{"compound": "rhombohedral Ni9YCa2", "space_group": "R-3m", "method": "r²SCAN", "average Bader charge of Ca [e]": 1.25, "average Bader charge of Y [e]": 1.72, "average Bader charge of Ni [e]": -0.47}
{"compound": "monoclinic BaCmCl5", "space_group": "C2/c", "method": "r2SCAN+rVV10", "average Bader charge of Ba [e]": 1.64, "average Bader charge of Cm [e]": 2.08, "average Bader charge of Cl [e]": -0.74}
{"compound": "Na2CaCeSe4", "space_group": "P2/m", "method": "r2SCAN+rVV10", "average Bader charge of Na [e]": 0.86, "average Bader charge of Ca [e]": 1.49, "average Bader charge of Ce [e]": 1.86, "average Bader charge of Se [e]": -1.27}
{"compound": "tetragonal cesium tetratellurite", "space_group": "I-42d", "method": "r²SCAN", "average Bader charge of Cs [e]": 0.90, "average Bader charge of Te [e]": 2.35, "average Bader charge of O [e]": -1.24}
{"compound": "C11H23FeN2SSi2", "space_group": "P-1", "method": "r2SCAN+rVV10", "average Bader charge of N [e]": -1.74, "average Bader charge of H [e]": 0.03, "average Bader charge of Fe [e]": 1.33, "average Bader charge of Si [e]": 3.00, "average Bader charge of C [e]": -0.33, "average Bader charge of S [e]": -0.86}
{"compound": "Ba4SrIn5Sn", "space_group": "P-6m2", "method": "r²SCAN", "average Bader charge of Ba [e]": 1.12, "average Bader charge of Sr [e]": 1.31, "average Bader charge of In [e]": -0.71, "average Bader charge of Sn [e]": -2.22}
{"compound": "trigonal Sc2LaP3", "space_group": "P-3m1", "method": "r²SCAN", "average Bader charge of La [e]": 1.64, "average Bader charge of Sc [e]": 1.73, "average Bader charge of P [e]": -1.70}
{"compound": "orthorhombic CoYGe3", "space_group": "Cmmm", "method": "r²SCAN", "average Bader charge of Y [e]": 1.70, "average Bader charge of Co [e]": -0.56, "average Bader charge of Ge [e]": -0.38}
{"compound": "tetragonal tantalum tetratelluride", "space_group": "P4/mcc", "method": "r2SCAN+rVV10", "average Bader charge of Ta [e]": 1.33, "average Bader charge of Te [e]": -0.33}
{"compound": "tetragonal CoFeSc4", "space_group": "P4/mmm", "method": "r²SCAN", "average Bader charge of Sc [e]": 1.15, "average Bader charge of Fe [e]": -2.25, "average Bader charge of Co [e]": -2.35}
{"compound": "orthorhombic RhFeZnO4", "space_group": "Imma", "method": "r2SCAN+U", "average Bader charge of Zn [e]": 1.34, "average Bader charge of Fe [e]": 1.91, "average Bader charge of Rh [e]": 1.35, "average Bader charge of O [e]": -1.15}
{"compound": "tetragonal Pt2Mg2Ba", "space_group": "I4/mmm", "method": "r²SCAN", "average Bader charge of Ba [e]": 1.26, "average Bader charge of Mg [e]": 1.51, "average Bader charge of Pt [e]": -2.14}
{"compound": "rhombohedral Y8SiAs4S3", "space_group": "R-3m", "method": "r²SCAN", "average Bader charge of Y [e]": 1.80, "average Bader charge of Si [e]": -2.09, "average Bader charge of As [e]": -1.89, "average Bader charge of S [e]": -1.57}
{"compound": "Ag6AuBi", "space_group": "P4/mmm", "method": "r²SCAN", "average Bader charge of Ag [e]": 0.04, "average Bader charge of Au [e]": -0.37, "average Bader charge of Bi [e]": 0.14}
{"compound": "tetragonal Ag5PO4Te", "space_group": "P4/nmm", "method": "r²SCAN", "average Bader charge of Ag [e]": 0.44, "average Bader charge of P [e]": 3.84, "average Bader charge of O [e]": -1.48, "average Bader charge of Te [e]": -0.12}
{"compound": "orthorhombic SnAu3Y4", "space_group": "Pmm2", "method": "r²SCAN", "average Bader charge of Y [e]": 1.72, "average Bader charge of Au [e]": -1.79, "average Bader charge of Sn [e]": -1.48}
{"compound": "monoclinic TiZrCa2N4", "space_group": "P2/m", "method": "r²SCAN", "average Bader charge of Ca [e]": 1.42, "average Bader charge of Zr [e]": 2.31, "average Bader charge of Ti [e]": 2.06, "average Bader charge of N [e]": -1.80}
{"compound": "triclinic C14H10N4O4", "space_group": "P-1", "method": "r2SCAN+rVV10", "average Bader charge of C [e]": 0.55, "average Bader charge of H [e]": 0.24, "average Bader charge of O [e]": -1.23, "average Bader charge of N [e]": -1.30}
{"compound": "Sr5Al4", "space_group": "C2/m", "method": "r²SCAN", "average Bader charge of Sr [e]": 1.24, "average Bader charge of Al [e]": -1.55}
{"compound": "orthorhombic PdPbP2O7", "space_group": "Pnma", "method": "r²SCAN", "average Bader charge of Pb [e]": 1.62, "average Bader charge of Pd [e]": 0.95, "average Bader charge of P [e]": 3.86, "average Bader charge of O [e]": -1.47}
{"compound": "orthorhombic AlMgB4", "space_group": "Pbam", "method": "r²SCAN", "average Bader charge of Mg [e]": 1.71, "average Bader charge of Al [e]": 2.32, "average Bader charge of B [e]": -1.01}
{"compound": "hexagonal TaTlSi3O9", "space_group": "P-6c2", "method": "r²SCAN", "average Bader charge of Tl [e]": 0.87, "average Bader charge of Ta [e]": 3.15, "average Bader charge of Si [e]": 3.34, "average Bader charge of O [e]": -1.56}
{"compound": "triclinic Pu3Ce4O12", "space_group": "P-1", "method": "r2SCAN+U", "average Bader charge of Ce [e]": 2.22, "average Bader charge of Pu [e]": 2.34, "average Bader charge of O [e]": -1.33}
{"compound": "rhombohedral LuGaB2O6", "space_group": "R-3", "method": "r²SCAN", "average Bader charge of Lu [e]": 2.30, "average Bader charge of Ga [e]": 2.08, "average Bader charge of B [e]": 2.42, "average Bader charge of O [e]": -1.54}